First-principles data

At the r2SCAN+rVV10 level, CaF (space group P4/nmm) shows an average volume of calcium atoms by Bader partitioning of 25.9 Å³ and an average volume of fluorine atoms by Bader partitioning of 14.9 Å³.
At the r2SCAN meta-GGA level, Ba3Mg2Zn4 (space group C2/m, No. 12) shows an average volume of barium atoms by Bader partitioning of 31.8 Å³, an average volume of magnesium atoms by Bader partitioning of 15.5 Å³ and an average volume of zinc atoms by Bader partitioning of 37.1 Å³.
According to r2SCAN meta-GGA, Bi6MgNb3O18 (space group P1, No. 1) has an average volume of bismuth atoms by Bader partitioning of 18.3 Å³, an average volume of magnesium atoms by Bader partitioning of 4.8 Å³, an average volume of niobium atoms by Bader partitioning of 9.4 Å³ and an average volume of oxygen atoms by Bader partitioning of 13.6 Å³.
At the r2SCAN meta-GGA level, Ca3Pd4Al4 (space group Immm, No. 71) shows an average volume of calcium atoms by Bader partitioning of 13.5 Å³, an average volume of palladium atoms by Bader partitioning of 31.6 Å³ and an average volume of aluminum atoms by Bader partitioning of 11.6 Å³.
According to r2SCAN meta-GGA, Sc4W2Zn3C3 (space group C2/c, No. 15) has an average volume of scandium atoms by Bader partitioning of 10.8 Å³, an average volume of tungsten atoms by Bader partitioning of 16.6 Å³, an average volume of zinc atoms by Bader partitioning of 22.1 Å³ and an average volume of carbon atoms by Bader partitioning of 13.4 Å³.
At the r2SCAN meta-GGA level, RaBOF3 (space group P21/c, No. 14) shows an average volume of radium atoms by Bader partitioning of 26.5 Å³, an average volume of boron atoms by Bader partitioning of 1.1 Å³, an average volume of oxygen atoms by Bader partitioning of 13.8 Å³ and an average volume of fluorine atoms by Bader partitioning of 13.8 Å³.
At the r2SCAN meta-GGA level, UNiAl (space group P-62m, No. 189) shows an average volume of uranium atoms by Bader partitioning of 21.2 Å³, an average volume of nickel atoms by Bader partitioning of 19.7 Å³ and an average volume of aluminum atoms by Bader partitioning of 11.9 Å³.
At the r2SCAN+U level, Li5Mn3Cr2O10 (space group P-1) shows an average volume of lithium atoms by Bader partitioning of 2.9 Å³, an average volume of manganese atoms by Bader partitioning of 7.7 Å³, an average volume of chromium atoms by Bader partitioning of 7.6 Å³ and an average volume of oxygen atoms by Bader partitioning of 12.6 Å³.